First-principles data

Compound; Symmetry; Case; Functional; Remark; Result
N_O defect in melt-quenched amorphous InGaZnO4 (quench rate: 270 K/ps); -; mean over sites, EF = E_CBM, vs. ½N2 and ½O2; HSE06 hybrid DFT; "a learned potential made the glass; not checked against measurements, and a related check on crystals missed"; "ΔEf (charge +1) 5.55 eV; ΔEf (charge -1) 3.83 eV"
cubic Si; Fd-3m; B_Si at the extrinsic Frank partial, Burgers vector 1/3⟨111⟩, line along ⟨110⟩, fault plane (111), core structure: 5/7 ring, with every atom fourfold, one defect per 15.4 Å of line; r2SCAN meta-GGA; "this method missed its lab check; may be wrong, to judge by measurements"; Eb to the dislocation (q = -1, Eb > 0 attractive) 0.71 eV